DFT results

Formula & Case & Theory & Remark & Energy of the C interstitial relative to the lowest-energy C configuration there [eV] \\
\hline
carbon diffusion along the CSL heterointerface of Rh(111) and Ti(0001) & matched at 16:13 surface cells, rotated by 13.9°, Ti strained by 1.6% and 1.6% & DFT (r2SCAN) & this method missed its lab check; an idealized interface; the defect probably lies lower away from the interface & 0.00 \\